{"compound": "AgGaS2Se2Zn2", "space_group": "Cm, #8", "method": "DFT (PBEsol)", "B_0 [GPa]": 66}